{"compound": "hydroxyl-covered (-111) face of monoclinic-phase HfO2 with 2.3 singly coordinated and 2.3 bridging OH species per nm²", "system": "reaction Ru(tmm)(CO)3 → Ru(tmm)(CO)2* + CO (Ru(tmm)(CO)3 = tricarbonyl(trimethylenemethane)ruthenium) at a full inhibitor layer of (dimethylamino)trimethylsilane (bound by SiMe3(NMe2) + H* → SiC3H9* + C2H7N; 3.1 per nm²), 1.31 nm² surface unit cell, gas-phase pressure of 10 Pa", "method": "transition-state theory on HSE06-D3(BJ)//r2SCAN+rVV10", "remark": "not checked against measurements; from a constrained structure, not a true saddle; the final products' energy is unknown; with estimated vibrations", "log10 of the site-normalised net rate (s⁻¹) at 150 °C, parallel reactions not considered": -53.5, "log10 of the site-normalised net rate (s⁻¹) at 250 °C, parallel reactions not considered": -43.4, "log10 of the site-normalised net rate (s⁻¹) at 350 °C, parallel reactions not considered": -36.6}
{"compound": "bare W(110)", "system": "reaction MoO2Cl2 → MoO2Cl2* (between the inhibitors) at a full inhibitor layer of ethanol (bound by EtOH → C2H5O* + ½ H2; 6.7 per nm²), less one molecule per cell,, 1.48 nm² cell, gas at 10 Pa", "method": "transition-state theory on rev-vdW-DF2//r2SCAN+rVV10", "remark": "not checked against measurements; from a constrained structure, not a true saddle; other bonds change too; the adsorbed precursor is ionized, so this holds only at about one per cell; the inhibitors move aside, over an unknown barrier; the reference layer relaxed to a lower form; the top may be a constrained point on the way into the layer; with estimated vibrations", "log10 of the site-normalised net rate (s⁻¹) at 250 °C, parallel reactions not considered": -0.5, "log10 of the site-normalised net rate (s⁻¹) at 400 °C, parallel reactions not considered": -0.5, "log10 of the site-normalised net rate (s⁻¹) at 550 °C, parallel reactions not considered": -0.5}